Computed values

According to r2SCAN+U, Ni5O8 (R-3m) has a net magnetic moment μ of 0.00 μB per atom.

At the r2SCAN+U+rVV10 level, trigonal Br14Mn3Na6 (P3, #143) shows a net magnetic moment μ of 0.57 μB per atom.

At the r2SCAN+U+rVV10 level, monoclinic Cl6KRbV (C2, #5) shows a net magnetic moment μ of 0.11 μB per atom.

At the r2SCAN+U level, trigonal Mo2O8PuRb (P-3m1, #164) shows a net magnetic moment μ of 0.42 μB per atom.

According to DFT-r2SCAN, tetragonal CuPd9W2 (P4/mmm, #123) has a net magnetic moment μ of 0.00 μB per atom.

At the r2SCAN+U level, monoclinic Bi2InNiO6 (Pc, #7) shows a net magnetic moment μ of 0.00 μB per atom.

At the DFT-r2SCAN level, tetragonal Cr2Ir9Ni (P4/mmm, #123) shows a net magnetic moment μ of 0.12 μB per atom.

At the r2SCAN+rVV10 level, tetragonal At4Cs2Eu (I4/mmm, #139) shows a net magnetic moment μ of 0.00 μB per atom.

At the DFT-r2SCAN level, tetragonal AgMgZr2 (P4mm, #99) shows a net magnetic moment μ of 0.00 μB per atom.

At the DFT-r2SCAN level, rhombohedral Ac6O12Tc (R-3, #148) shows a net magnetic moment μ of 0.05 μB per atom.

According to DFT-r2SCAN, monoclinic Cs7Cu6F19 (P21/c, #14) has a net magnetic moment μ of 0.00 μB per atom.

At the DFT-r2SCAN level, tetragonal Co4Ge10Yb5 (P4/mbm, #127) shows a net magnetic moment μ of 0.00 μB per atom.

According to DFT-r2SCAN, tetragonal Co2CuNNi (P4/mmm, #123) has a net magnetic moment μ of 0.75 μB per atom.

According to r2SCAN+U+rVV10, triclinic Co2I8Pu (P-1, #2) has a net magnetic moment μ of 0.91 μB per atom.

At the DFT-r2SCAN level, Ti3NbS6 (R-3) shows a net magnetic moment μ of 0.00 μB per atom.

At the r2SCAN+U level, trigonal FeFrMo2O8 (P-3, #147) shows a net magnetic moment μ of 0.00 μB per atom.

According to r2SCAN+U, orthorhombic K2MnNaO4 (Fddd, #70) has a net magnetic moment μ of 0.00 μB per atom.

At the DFT-r2SCAN level, rhombohedral AmO6Rb6 (R-3, #148) shows a net magnetic moment μ of 0.23 μB per atom.

At the DFT-r2SCAN level, monoclinic CrFe3P4 (Pm, #6) shows a net magnetic moment μ of 0.00 μB per atom.

According to DFT-r2SCAN, Sr4InP (P4/mmm) has a net magnetic moment μ of 0.00 μB per atom.

According to DFT-r2SCAN, cubic CoFe4Nb (F-43m, #216) has a net magnetic moment μ of 1.66 μB per atom.

According to r2SCAN+U, monoclinic Ag2FeO6Te (P21/c, #14) has a net magnetic moment μ of 0.10 μB per atom.

According to r2SCAN+U, monoclinic Ba2NpO6U (C2/m, #12) has a net magnetic moment μ of 0.00 μB per atom.

According to DFT-r2SCAN, tetragonal Co2PtZr (P4/mmm, #123) has a net magnetic moment μ of 0.45 μB per atom.